Compound, Space group, Functional, Result
Ba7In(BO3)6, R-3, r2SCAN, rms vibrational amplitude of oxygen in the c direction at 298 K 0.105 Å; root-mean-square displacement of oxygen perpendicular to the c axis at 298 K 0.116 Å
baddeleyite-type NbON, P21/c, r2SCAN, rms displacement of Nb along the a axis at 298 K 0.050 Å; rms vibrational amplitude of Nb in the b direction at 298 K 0.049 Å; rms vibrational amplitude of niobium in the c direction at 298 K 0.049 Å; rms displacement of O along the a axis at 298 K 0.065 Å; rms vibrational amplitude of O in the b direction at 298 K 0.074 Å; rms vibrational amplitude of oxygen in the c direction at 298 K 0.073 Å
gillespite-type SrCrSi4O10, -, r²SCAN+U, rms vibrational amplitude of oxygen in the c direction at 298 K 0.132 Å; root-mean-square displacement of oxygen perpendicular to the c axis at 298 K 0.119 Å
GaCr3TiSe8, R3m, r2SCAN, rms vibrational amplitude of selenium in the c direction at 298 K 0.088 Å; root-mean-square displacement of selenium perpendicular to the c axis at 298 K 0.087 Å
BaSc3(BO3)4, R32, r2SCAN, rms vibrational amplitude of oxygen in the c direction at 298 K 0.107 Å; root-mean-square displacement of oxygen perpendicular to the c axis at 298 K 0.088 Å
Mg4MnO5, C2/m, r²SCAN+U, rms displacement of Mg along the a axis at 298 K 0.065 Å; rms vibrational amplitude of Mg in the b direction at 298 K 0.065 Å; rms vibrational amplitude of magnesium in the c direction at 298 K 0.065 Å; rms displacement of Mn along the a axis at 298 K 0.065 Å; rms vibrational amplitude of Mn in the b direction at 298 K 0.068 Å; rms vibrational amplitude of manganese in the c direction at 298 K 0.065 Å
Cu2MgSiS4, I-42m, r2SCAN, rms vibrational amplitude of sulfur in the c direction at 298 K 0.093 Å; root-mean-square displacement of sulfur perpendicular to the c axis at 298 K 0.093 Å
BaPtH4, Immm, r2SCAN, rms displacement of Ba along the a axis at 298 K 0.115 Å; rms vibrational amplitude of Ba in the b direction at 298 K 0.134 Å; rms vibrational amplitude of barium in the c direction at 298 K 0.111 Å; rms displacement of Pt along the a axis at 298 K 0.102 Å; rms vibrational amplitude of Pt in the b direction at 298 K 0.118 Å; rms vibrational amplitude of platinum in the c direction at 298 K 0.107 Å
MnV2Se4, C2/m, r2SCAN, rms displacement of Se along the a axis at 298 K 0.082 Å; rms vibrational amplitude of Se in the b direction at 298 K 0.082 Å; rms vibrational amplitude of selenium in the c direction at 298 K 0.080 Å
Cs2SnGe3O9, P6_3/m, r2SCAN, rms vibrational amplitude of oxygen in the c direction at 298 K 0.121 Å; root-mean-square displacement of oxygen perpendicular to the c axis at 298 K 0.107 Å
Sc2RuSi2, C2/m, r2SCAN, rms displacement of Sc along the a axis at 298 K 0.078 Å; rms vibrational amplitude of Sc in the b direction at 298 K 0.079 Å; rms vibrational amplitude of scandium in the c direction at 298 K 0.074 Å; rms displacement of Ru along the a axis at 298 K 0.066 Å; rms vibrational amplitude of Ru in the b direction at 298 K 0.059 Å; rms vibrational amplitude of ruthenium in the c direction at 298 K 0.064 Å
Sr2Hf3S8, C2/m, r²SCAN+rVV10, rms displacement of S along the a axis at 298 K 0.102 Å; rms vibrational amplitude of S in the b direction at 298 K 0.103 Å; rms vibrational amplitude of sulfur in the c direction at 298 K 0.107 Å
Ag2HgSI2, Cmc2_1, r²SCAN+rVV10, rms displacement of Ag along the a axis at 298 K 0.216 Å; rms vibrational amplitude of Ag in the b direction at 298 K 0.249 Å; rms vibrational amplitude of silver in the c direction at 298 K 0.273 Å; rms displacement of Hg along the a axis at 298 K 0.206 Å; rms vibrational amplitude of Hg in the b direction at 298 K 0.194 Å; rms vibrational amplitude of mercury in the c direction at 298 K 0.158 Å
Hf3TiN4, R-3m, r2SCAN, rms vibrational amplitude of hafnium in the c direction at 298 K 0.054 Å; root-mean-square displacement of hafnium perpendicular to the c axis at 298 K 0.052 Å; rms vibrational amplitude of titanium in the c direction at 298 K 0.061 Å; root-mean-square displacement of titanium perpendicular to the c axis at 298 K 0.067 Å; rms vibrational amplitude of nitrogen in the c direction at 298 K 0.060 Å; root-mean-square displacement of nitrogen perpendicular to the c axis at 298 K 0.060 Å
Y3Zn11, Immm, r2SCAN, rms displacement of Y along the a axis at 298 K 0.087 Å; rms vibrational amplitude of Y in the b direction at 298 K 0.095 Å; rms vibrational amplitude of yttrium in the c direction at 298 K 0.081 Å; rms displacement of Zn along the a axis at 298 K 0.095 Å; rms vibrational amplitude of Zn in the b direction at 298 K 0.100 Å; rms vibrational amplitude of zinc in the c direction at 298 K 0.107 Å
CaV2O4, C222_1, r²SCAN+U, rms displacement of Ca along the a axis at 298 K 0.059 Å; rms vibrational amplitude of Ca in the b direction at 298 K 0.072 Å; rms vibrational amplitude of calcium in the c direction at 298 K 0.078 Å; rms displacement of V along the a axis at 298 K 0.058 Å; rms vibrational amplitude of V in the b direction at 298 K 0.057 Å; rms vibrational amplitude of vanadium in the c direction at 298 K 0.057 Å
CrSnMoO6, P4_2nm, r²SCAN+U, rms vibrational amplitude of oxygen in the c direction at 298 K 0.062 Å; root-mean-square displacement of oxygen perpendicular to the c axis at 298 K 0.072 Å
Ga2SiSe, I-42d, r2SCAN, rms vibrational amplitude of gallium in the c direction at 298 K 0.102 Å; root-mean-square displacement of gallium perpendicular to the c axis at 298 K 0.102 Å; rms vibrational amplitude of silicon in the c direction at 298 K 0.093 Å; root-mean-square displacement of silicon perpendicular to the c axis at 298 K 0.094 Å; rms vibrational amplitude of selenium in the c direction at 298 K 0.091 Å; root-mean-square displacement of selenium perpendicular to the c axis at 298 K 0.090 Å
Cu2HgO4, I4_1/a, r2SCAN, rms vibrational amplitude of copper in the c direction at 298 K 0.062 Å; root-mean-square displacement of copper perpendicular to the c axis at 298 K 0.075 Å; rms vibrational amplitude of mercury in the c direction at 298 K 0.079 Å; root-mean-square displacement of mercury perpendicular to the c axis at 298 K 0.086 Å; rms vibrational amplitude of oxygen in the c direction at 298 K 0.075 Å; root-mean-square displacement of oxygen perpendicular to the c axis at 298 K 0.095 Å
rutile MoO2, P4_2/mnm, r²SCAN+U, rms vibrational amplitude of molybdenum in the c direction at 298 K 0.048 Å; root-mean-square displacement of molybdenum perpendicular to the c axis at 298 K 0.052 Å; rms vibrational amplitude of oxygen in the c direction at 298 K 0.064 Å; root-mean-square displacement of oxygen perpendicular to the c axis at 298 K 0.071 Å
HoCoC2, Amm2, r2SCAN, rms displacement of Ho along the a axis at 298 K 0.063 Å; rms vibrational amplitude of Ho in the b direction at 298 K 0.064 Å; rms vibrational amplitude of holmium in the c direction at 298 K 0.064 Å; rms displacement of Co along the a axis at 298 K 0.074 Å; rms vibrational amplitude of Co in the b direction at 298 K 0.053 Å; rms vibrational amplitude of cobalt in the c direction at 298 K 0.056 Å
La2CoCrO6, R-3, r²SCAN+U, rms vibrational amplitude of lanthanum in the c direction at 298 K 0.069 Å; root-mean-square displacement of lanthanum perpendicular to the c axis at 298 K 0.067 Å; rms vibrational amplitude of cobalt in the c direction at 298 K 0.050 Å; root-mean-square displacement of cobalt perpendicular to the c axis at 298 K 0.051 Å; rms vibrational amplitude of chromium in the c direction at 298 K 0.053 Å; root-mean-square displacement of chromium perpendicular to the c axis at 298 K 0.053 Å
PbUO4, Pbcm, r2SCAN, rms displacement of O along the a axis at 298 K 0.109 Å; rms vibrational amplitude of O in the b direction at 298 K 0.111 Å; rms vibrational amplitude of oxygen in the c direction at 298 K 0.118 Å
Ca2CoSbO6, P2_1/c, r²SCAN+U, rms displacement of Ca along the a axis at 298 K 0.080 Å; rms vibrational amplitude of Ca in the b direction at 298 K 0.079 Å; rms vibrational amplitude of calcium in the c direction at 298 K 0.082 Å; rms displacement of Co along the a axis at 298 K 0.065 Å; rms vibrational amplitude of Co in the b direction at 298 K 0.062 Å; rms vibrational amplitude of cobalt in the c direction at 298 K 0.064 Å